Computed values

clean C54-TiSi$_2$(001), reaction Mo(NtBu)2(NMe2)2 → Mo(NtBu)(NMe2)2* + NtBu* (Mo(NtBu)2(NMe2)2 = bis(tert-butylimido)bis(dimethylamido)molybdenum), surface cell area 1.57 nm², p = 10 Pa; transition-state theory on rev-vdW-DF2//r2SCAN+rVV10 (remark: this method missed its lab check on sticking probabilities; a lower path may exist; includes a rearrangement of the surface; other bonds change too; the adsorbed molecule has a nearly broken bond; the slab has a lower form; with estimated vibrations); log₁₀ of the net reaction rate per surface site (s⁻¹) at 150 °C, side reactions ignored: 4.2; log₁₀ of the net reaction rate per surface site (s⁻¹) at 250 °C, side reactions ignored: 4.1; log₁₀ of the net reaction rate per surface site (s⁻¹) at 350 °C, side reactions ignored: 4.1; log₁₀ of the net reaction rate per surface site (s⁻¹) at 450 °C, side reactions ignored: 4.0
reaction Ir(acac)(CO)* → Ir(acac)* + CO* on Al/Ir-terminated IrAl(110), acac: acetylacetonate; r2SCAN+rVV10//rev-vdW-DF2 (remark: this method puts whole depositions too far uphill); reaction energy with each species adsorbed separately: 0.10 eV
B segregated interstitially to the Σ9 (114)[1$\bar{1}$0] STGB in bcc W, uniaxial tensile strain along the GB normal at 0 K with fixed transverse dimensions, one boron atom per 0.21 nm² of GB, bicrystal of 34 sites, 4.5 Å wide at its narrowest, 13 Å between GBs, strain measured from the undoped bicrystal's length; r²SCAN; distance between the W-W neighbours that the load stretches most (at the highest stress): 3.66 Å; radius of the largest void, to the nearest nucleus (at the highest stress): 2.2 Å; largest lateral slip between neighbouring atoms (at the highest stress): 0.1 Å
amorphous InGaZnO$_4$ surface at a coverage of 6.9 OH per nm², C atom (bonded to 3 H and Al; C-Al 1.95 Å) of intact adsorbed AlMe2Cl, 0.86 nm⁻² coverage; r2SCAN+rVV10 (remark: one small patch, and a learned potential made the glass; the surface is metastable, as it has a lower form; a bond of the surface opens); d_C-H: 1.09 Å; vertical offset Δz from the highest non-H atom of the pre-adsorption surface: 3.2 Å